First-principles data

We ran DFT-r2SCAN on Th3Cu3Be2Si in P-62m and found that its formation energy per atom is -0.22 eV/atom. When Cd4Ta2O9 in Cc is calculated with DFT-r2SCAN, the density ρ is 8.32 g/cm³, the formation energy ΔE_cp relative to the most competing phases is 21 meV per atom and the E_coh is 5.20 eV/atom. When V3Se3I in P3m1 is calculated with r2SCAN+D4, the density ρ is 5.62 g/cm³ and the formation energy ΔE_cp relative to the most competing phases is 71 meV per atom. When TlAg6Cu6Al11S24 in P1 is calculated with r2SCANh, the formation energy per atom is -0.87 eV/atom. We ran r2SCAN+rVV10 on Li3In7P8 in I-4m2 and found that its formation energy per atom is -0.41 eV/atom. We ran DFT-r2SCAN on K2Sb4O11 in R-3c and found that its K_0 is 167 GPa. When Sc2Mg2Zr4Nb2Al9 in P-6m2 is calculated with DFT-r2SCAN, the formation energy per atom is -0.44 eV/atom. We ran DFT-r2SCAN on SrO in P63/mmc and found that its stabilisation energy of the self-trapped hole relative to the delocalised hole is 0.49 eV and its hole polaron level depth (ε_pol − E_VBM) is 1.56 eV. We ran DFT-r2SCAN on the (001) surface of Ti4PdZnGa10 in Pmmm (remark: on the PdZn side of (001), next to Pd and Zn) and found that its r2SCAN dissociative adsorption energy of H2 (adjacent fragments) is 0.13 eV. We ran r2SCAN+rVV10 on La2Te2S in Cmc21 and found that its magnetic moment is 0.00 μB/atom. When CaHgSn2P2 in P-3m1 (face: (0 0 1)) is calculated with a learned potential, on slabs that it relaxed and DFT didn't, the weighted surface energy ⟨γ⟩ from the Wulff construction (slabs optimised with an ML potential, not with DFT) is 0.40 J m⁻², the Wulff area fraction of the main facet family from slabs relaxed with a machine-learning potential but not with DFT is 38 %, the flatness of the equilibrium crystal shape from slabs relaxed with a machine-learning potential rather than DFT is 1.67, the elongation of the Wulff polyhedron based on surface slabs relaxed by a machine-learned force field instead of DFT is 1, the equilibrium morphology sphericity (slabs optimised by ML potential, not by DFT) is 0.84 and the proportion of the equilibrium habit covered by {001} faces, based on MLP-relaxed slabs without DFT re-relaxation is 35 %. When YRh3(11-20) surface in R-3m is calculated with DFT-r2SCAN, the surface formation energy is 2.00 J m⁻². When the (110) surface of K2ZnSi4 in P-4m2 is calculated with DFT-r2SCAN, the surface formation energy is 0.22 J m⁻². When YTh5 in P-3m1 is calculated with DFT (LDA), the cell volume per atom is 29.6 A^3/atom. We ran DFT-r2SCAN on OsSi2P4 in Pc and found that its magnetic moment is 0.00 μB/atom. We ran DFT-r2SCAN on the neutral O vacancy in Ca3WO6 (tricalcium tungstate) in R-3 and found that its net moment change per monovacancy (ΔM_vac) is 0.00 μ_B. When Pd2GaSi in P21/m is calculated with DFT-r2SCAN, the cell volume per atom is 15.1 A^3/atom. We ran G0W0 from r2SCAN (with r2SCAN's spin-orbit coupling added) on Ba3AgCdS3F3 in Pmm2 and found that its calculated lowest direct G₀W₀ quasiparticle gap including SOC is 2.92 eV and its calculated G₀W₀+SOC gap difference E_g(direct) − E_g(fundamental) is 0.00 eV. We ran DFT-r2SCAN on CoPtGe2 in P21/m and found that its K_0 is 170 GPa. We ran DFT-r2SCAN on Na2DyReO6 in P21/c and found that its K_0 is 99 GPa. We ran DFT-HSE06 on Ca10As2S7 in Cmc21 and found that its calculated band-gap energy is 1.41 eV. When MgCd2ZnTe4(114) surface in P-4m2 is calculated with DFT-r2SCAN, the surface formation energy is 0.30 J m⁻². We ran DFT-r2SCAN on AlZr6Nb6N15 in C2/m and found that its magnetic moment is 0.00 μB/atom. We ran DFT-r2SCAN on Hf2Ta4Rh7Sb7(001) surface in P1 (remark: may be polar) and found that its surface formation energy is 1.71 J m⁻².